LuNbO3 in #4
functional: r2SCAN with independent particles and HSE06's gap
difference in optical absorption threshold between polarizations: 1.82 eV
ε_∞ (IPA): 6.74
theoretical maximum solar cell efficiency for a film 500 nm thick: 17.5 %
optical absorption coefficient α at 589 nm: 0.00 per μm

Ga6TeSe4S4 in Pmmn
functional: r2SCAN with independent particles and HSE06's gap
difference in optical absorption threshold between polarizations: 1.19 eV
ε_∞ (IPA): 6.16
theoretical maximum solar cell efficiency for a film 500 nm thick: 14.2 %
optical absorption coefficient α at 589 nm: 0.69 per μm

KInSb4 in #62, gap: own, wavelength: 589, thickness: 500
functional: r2SCAN with independent particles and HSEsol's gap
difference in optical absorption threshold between polarizations: 0.48 eV
optical absorption coefficient α at 589 nm: 12.07 per μm
theoretical maximum solar cell efficiency for a film 500 nm thick: 20.0 %
ε_∞ (IPA): 11.60

LiBO2 in C2/m, gap: HSE06, wavelength: 589, thickness: 500
functional: r2SCAN with independent particles and HSE06's gap
difference in optical absorption threshold between polarizations: 0.59 eV
optical absorption coefficient α at 589 nm: 0.00 per μm
theoretical maximum solar cell efficiency for a film 500 nm thick: 0.0 %
ε_∞ (IPA): 2.57
Abbe number V_d: 67.2